{"compound": "a layer of atomic O on the Ru/Si-terminated CsCl-type RuSi(110) surface", "system": "5.5 O atoms/nm²", "method": "r2SCAN+rVV10 on rescaled rev-vdW-DF2 geometries", "remark": "the same calculation in rev-vdW-DF2 missed its lab check on pure metals; the layer reconstructs the surface, and other reconstructions may be lower", "mean adsorption energy per O atom (O taken from gaseous H2O minus H2, negative if exothermic) [eV]": -0.38}
{"compound": "layer of atomic O on the Ir(111) surface", "system": "oxygen coverage 10.3 nm⁻²", "method": "rev-vdW-DF2", "remark": "this method missed its lab check on pure metals", "mean adsorption energy per O atom (O taken from gaseous H2O minus H2, negative if exothermic) [eV]": 0.81}
{"compound": "layer of atomic O on the Al/Ir-terminated IrAl(110) surface", "system": "oxygen coverage 9.8 nm⁻²", "method": "RPBE on rescaled rev-vdW-DF2 geometries", "remark": "the same calculation in rev-vdW-DF2 missed its lab check on pure metals", "mean adsorption energy per O atom (O taken from gaseous H2O minus H2, negative if exothermic) [eV]": -0.05}
{"compound": "layer of atomic O on the Al-terminated γ-TiAl(110) surface", "system": "indices of the four-atom cell, 4.4 O atoms/nm²", "method": "BEEF-vdW on rescaled rev-vdW-DF2 geometries", "remark": "the same calculation in rev-vdW-DF2 missed its lab check on pure metals", "mean adsorption energy per O atom (O taken from gaseous H2O minus H2, negative if exothermic) [eV]": -1.82}